First-principles data

[PBEsol] cubic perovskite RuBaO3 in Pm-3m, +2% uniaxial strain along [111], other dimensions held: spin polarization near the Fermi level = 3.77 %, uniaxial stress (tension positive) = 5.539 GPa
[GFN1-xTB (tight binding)] TiSSe, ultrathin sheet, +2.4% uniaxial strain in its plane, at right angles to a shortest lattice vector: strain energy = 2.462 meV/atom, uniaxial stress (tension positive) = 0.980 N/m
[PBE+D3(BJ)] In2SeS, ultrathin sheet: electron band mass = 0.21 m₀
[PBE+U] Fe3K2Ge5O14 in P-1: cell parameter a = 6.171 Å, b-axis length = 7.116 Å, c-axis lattice parameter = 7.837 Å